{"formula": "clean (11-20) surface of GaN", "case": "reaction Si2H6(g) → SiH3* + SiH3* (dissociative adsorption; SiH3 goes to the N atom and SiH3 to the Ga atom) at two bonded surface atoms (bare Ga and bare N), 1.14 nm² cell", "xc": "HSE06-D3(BJ)//r2SCAN+rVV10", "remark": "not checked against measurements", "reaction energy (from the separated reactants to the product) [eV]": -2.50}
{"formula": "Si(100)-(2×1):Cl with one Cl on each dimer atom", "case": "etch step (*Ge)2(*SiCl)SiCl + Cl(g) → (*Ge)(*SiCl)SiCl2 + *Ge• (Cl• breaking the Si-Ge back bond, from the Si side; Ge in place of two of the site's Si neighbours), 1.18 nm² cell", "xc": "rev-vdW-DF2//r2SCAN+rVV10", "remark": "not checked against measurements; its electronic state is in doubt; without the halogen atom's spin-orbit coupling", "reaction energy (from the separated reactants to the product) [eV]": -1.62}
{"formula": "methyl-terminated OSG (SiCOH) with Me/Si = 1.0 (Si22C22O33H66 cell)", "case": "reaction Si-CH3 + HBr → Si-Br + CH4 of one molecule with one Si-CH3 bond, lowest found in a search over such bonds", "xc": "r2SCAN+rVV10", "remark": "this method missed its lab check on reaction energies; the glass is a bond-switching model", "reaction energy (from the free gas and the empty glass, with the by-product removed to the gas, negative if favourable) [eV]": -1.20}
{"formula": "bare monoclinic HfO2(-111)", "case": "etch step *HfCl + HCl(g) → *HfCl-Cl + H (on 1 O), where Cl is shared with Hf (HCl splitting its H-Cl bond; once the site has reacted with 1 HCl), 1.31 nm² cell", "xc": "RPBE//r2SCAN+rVV10", "remark": "not checked against measurements; other bonds change too; the product isn't quite the equation's", "reaction energy (from the separated reactants to the product) [eV]": -0.25}
{"formula": "reaction RuCp2* → Ru(cyclo[CCHCHCHCH])(Cp)* + H* on Al/Ru-terminated RuAl(110)", "xc": "optB88-vdW//rev-vdW-DF2", "remark": "this method puts whole depositions too far uphill; an adsorbate's ring lies on the surface, and has nearly left its metal", "reaction energy (each species adsorbed separately) [eV]": -1.89}
{"formula": "the reaction SiHCl3* → SiHCl2* + Cl* on Si-terminated PtSi(011) (axes b < a < c) precovered with 3.8 CH3 per nm²", "case": "1.58 nm² cell", "xc": "RPBE//rev-vdW-DF2", "remark": "not checked against measurements", "reaction energy (each species adsorbed separately) [eV]": -1.22}
{"formula": "the reaction CH3CH(CH3)NCH2* → CH3CH(CH3)NCH* + H* on Ni/Si-terminated NiSi(010) (axes b < a < c)", "xc": "r2SCAN+rVV10//rev-vdW-DF2", "remark": "not checked against measurements", "reaction energy (each species adsorbed separately) [eV]": 0.19}
{"formula": "surface decomposition of CH3CH(CH3)CH3* to CH3C(CH3)CH3* + H* on the Al termination of NiAl(100)", "xc": "RPBE//rev-vdW-DF2", "remark": "not checked against measurements", "reaction energy (each species adsorbed separately) [eV]": -0.06}
{"formula": "the reaction Hf(CH3)Cp2* → HfCp2* + CH3* on Hf/N-terminated HfN(100)", "xc": "r2SCAN+rVV10//rev-vdW-DF2", "remark": "this method puts whole depositions too far uphill", "reaction energy (each species adsorbed separately) [eV]": -0.29}
{"formula": "reaction Al(dmap)* → Al* + dmap* on Al-terminated Ni2Al3(10-11)", "case": "dmap: 1-dimethylamino-2-propoxide", "xc": "RPBE//rev-vdW-DF2", "remark": "this method puts whole depositions too far uphill", "reaction energy (each species adsorbed separately) [eV]": -0.24}
{"formula": "reaction H2* → 2 H* on Si-terminated MnP-type RhSi(011) (axes b < a < c) precovered with 15.2 H per nm²", "case": "1.58 nm² cell", "xc": "rev-vdW-DF2", "remark": "not checked against measurements", "reaction energy (each species adsorbed separately) [eV]": 0.20}
{"formula": "reaction Si3H8* + Cl* → SiH3SiH2SiH2* + HCl* on Ru/Si-terminated CsCl-type RuSi(110) precovered with 7.2 Cl per nm²", "case": "0.97 nm² cell", "xc": "optB88-vdW//rev-vdW-DF2", "remark": "not checked against measurements; the surface itself rearranges; the layer rearranges into a higher form than its reference, and a lower one may exist; it may split as it lands; an adsorbed state may be short-lived", "reaction energy (each species adsorbed separately) [eV]": 1.06}
{"formula": "cyclo[CH(SiCl3)CHCHCHCH]* decomposition to (Cp)* and SiCl3* over Si-terminated HfSi(210) (indexed with b < c < a)", "xc": "rev-vdW-DF2", "remark": "not checked against measurements", "reaction energy (each species adsorbed separately) [eV]": -2.14}
{"formula": "H/Ge(111) at a coverage of one H on every top-layer Ge atom", "case": "etch step (*Ge)GeBr3 → *GeBr + GeBr2(g) (GeBr2 leaving), 1.25 nm² cell", "xc": "HSE06-D3(BJ)//r2SCAN+rVV10", "remark": "r2SCAN+rVV10 missed its lab check on desorption", "reaction energy (to the separated products) [eV]": 1.27}
{"formula": "the reaction Al(CH3CH(CH2)CH3)3I* + Cu* → Al(CH3CH(CH2)CH3)2I* + Cu(CH3CH(CH2)CH3)* on Al/Cu-terminated θ-CuAl2(101)", "xc": "rev-vdW-DF2", "remark": "this method puts whole depositions too far uphill; a bond is so stretched that an adsorbate may be little more than its pieces", "reaction energy (each species adsorbed separately) [eV]": -0.31}
{"formula": "the reaction H2O* + O* → 2 OH* on Rh(111) precovered with 11.9 O per nm²", "case": "1.01 nm² cell", "xc": "r2SCAN+rVV10//rev-vdW-DF2", "remark": "not checked against measurements; the slab's lower magnetic state isn't used", "reaction energy (each species adsorbed separately) [eV]": 0.86}